DFT results

We ran PBE0-D3(BJ) on the gas-phase reaction ZnMeCl → ZnCl + Me (remark: the same calculation in ωB97M-V missed its lab check) and found that its enthalpy of bond dissociation at 298 K is 304.1 kJ mol⁻¹ and its ΔS of reaction at T = 298 K and p = 1 bar is 150 J/(mol K).
When the gas-phase reaction SiH3OC(CF3)(CHC(CF3)(O)) → SiH3OC(CF3)(CHCO) + CF3 is calculated with ωB97M-V//PBE0-D3(BJ) (remark: not checked against measurements), the 298 K enthalpy of reaction is 346.1 kJ mol⁻¹.
We ran r2SCAN+rVV10 on an m-ZrO₂ (1̄01) slab in vacuum (P21/c, 8 cation layers) (biaxially strained by +1.5%, no adsorbates) (remark: not checked against measurements) and found that its in-plane stress along the 5.31 Å cell edge in the bulk crystal at the same strain (tensile positive) is 5.58 GPa, its bulk in-plane stress normal to the 5.31 Å cell axis at the film's strain (negative if compressive) is 5.13 GPa, its unsigned in-plane shear stress of the strain-matched bulk in the direction of the 5.31 Å cell edge is 0.02 GPa, its surface stress f_xx (x along the 5.31 Å cell edge, tensile > 0) is -3.97 N/m, its in-plane surface stress normal to the 5.31 Å lattice vector (positive = tensile) is 1.19 N/m and its absolute in-plane shear surface stress parallel to the 5.31 Å cell edge is 0.02 N/m.
We ran LAK + Landauer transport on Si at the (11-22)[1-100] symmetric tilt grain boundary in hcp Ru (substituting for Ru, 1.06 solute atoms per nm²) (remark: the same calculation in r2SCAN missed its lab check on pure metals' clean boundaries; may not be converged) and found that its solute contribution to the specific grain boundary resistance is 0.089 fΩ m², its area-specific resistance is 0.482 fΩ m², its average probability of electron reflection is 44.8 % and its Landauer conductance per unit cross-sectional area is 0.9295 ×10¹⁵ S/m².
We ran r2SCAN+rVV10 on the ligand transfer O* + COF2 → O-COF* + F*, which hands F to a top Zn atom (originally bonded to 3 O) on bare (101̄0) surface of wurtzite ZnO (1.34 nm^2 surface supercell) and found that its F-Zn distance of the newly formed bond in the product is 1.91 Å and its C-O distance of the newly formed bond in the product is 1.29 Å.
When the reaction MnS₂(g) + e⁻ → MnS⁻(g) + S(g) is calculated with ωB97M-V//ωB97X-D3(BJ) (remark: not checked against measurements; spin-contaminated; a ground state's spin is unsure), the 0 K thermochemical threshold energy is 1.19 eV.
We ran r2SCAN with HSE06 band edges + a hydrogenic model with r2SCAN's band mass on a hydrogen interstitial in argutite (germanium(IV) oxide) (remark: the host's gap may be too narrow) and found that its donor level (+1/0) above E_v is 3.73 eV and its donor level (+1/0) below E_c is 0.02 eV.
We ran r2SCAN+rVV10 on a C atom (bonded to H, 2 C and Y; C-C 1.41 Å, C-Y 2.72 Å; one of 6 alike) of gaseous tris(methylcyclopentadienyl)yttrium (Y(MeCp)3) (isolated molecule) and found that its C-H bond distance is 1.08 Å.
When the gas-phase reaction Al(dmap)(CH3)2 → Al(CH3N(CH3)CH2CH(CH2)O)(CH3) + CH4 (dmap: 1-dimethylamino-2-propoxide) is calculated with ωB97M-V//PBE0-D3(BJ) (remark: not checked against measurements), the 298 K enthalpy of reaction is 114.9 kJ mol⁻¹.
When the step in which adsorbed MoF₆ and adsorbed H react to give adsorbed MoF₅ and adsorbed HF on Mo(111) is calculated with harmonic transition-state theory on r2SCAN+rVV10//rev-vdW-DF2 (remark: the same calculation in rev-vdW-DF2 missed its lab check on barriers; only an estimate, as no saddle converged; further bonds break past the saddle), the log10 of the forward rate coefficient in s⁻¹ per surface site at 200 °C, for unit coverages of the reactants is 10.9, the log10 of the forward rate coefficient in s⁻¹ per surface site at 300 °C, for unit coverages of the reactants is 11.0, the log10 of the forward rate coefficient in s⁻¹ per surface site at 400 °C, for unit coverages of the reactants is 11.0 and the log10 of the reverse rate constant in s⁻¹ at 300 °C, per site at unit coverages is 5.9.
We ran r2SCAN ΔSCF on r2SCAN+rVV10 geometries on a surface Ti atom (bonded to 5 N, and to F of the adsorbate; level with the adsorbate-free surface's top heavy atom; Ti-N 2.03 to 2.24 Å, Ti-adsorbate F 2.03 Å; one of 2 alike) beside intact adsorbed WF6 on bare TiN (100) substrate (coverage = 0.86/nm2) (remark: its lab check passed, but had no case like this; its calibration, in a metal, may not carry over) and found that its Ti 2p3/2 XPS peak position on a Fermi-referenced binding-energy scale calibrated with one measured line is 455.09 eV.
When antifluorite diiridium phosphide ((111) single crystal, transport along [101̄], fully diffuse surface scattering (p = 0)) is calculated with r2SCAN + a Boltzmann size-effect model (remark: not checked against measurements; its bulk resistivity comes from a calculation that missed its lab check; the lattice has imaginary phonons at 295 K in one or more functionals), the ρ(295 K) of a square wire, w = h = 5 nm is 23.6 μΩ-cm, the ρ(295 K) of a square wire, w = h = 10 nm is 13.6 μΩ-cm and the ρ(295 K) of a square wire, w = h = 20 nm is 8.55 μΩ-cm.
We ran r2SCAN on Cd on Hf's site in monoclinic HfO2 [P21/c] (net spin 0 μB at charge 0 and 1 μB at charge -1) (remark: one charge is never the lowest (negative U); one vibration describes it poorly; such barriers missed their lab check, and real ones can be far lower) and found that its classical electron capture barrier at charge 0 from the configuration coordinate diagram is 0.00 eV.
We ran r2SCAN-D4//ωB97X-D3(BJ) on the gas-phase ligand exchange Co(CH2CHCH2)(CO)3 + AlCl3 → CoCl(CO)3 + Al(CH2CHCH2)Cl2 (remark: not checked against measurements) and found that its H(products) − H(reactants) at 298 K is 128.7 kJ mol⁻¹.
When Br adsorbed on clean NiAl(110), coverage 13.0 nm⁻² (0.92 nm^2 surface supercell) is calculated with r2SCAN+rVV10 (remark: a rebuilt layer, which a real surface needn't reach; from a provisional projection), the mean ICOHP for Br-Al pairs where the added Br binds to 1 Al is -6.66 eV and the average Br–Al ICOBI of added Br atoms coordinated to 1 Al is 0.96.
When tungsten at the hafnium position in monoclinic ordered Hf₀.₅Zr₀.₅O₂ [Pc] (total magnetic moment 0 μB for q = +2 and 1 μB for q = +1) is calculated with DD-r2SCAN, the ΔQ (+2/+1) is 1.90 amu^½ Å and the peak atomic displacement for the +2/+1 charge-state pair is 0.14 Å.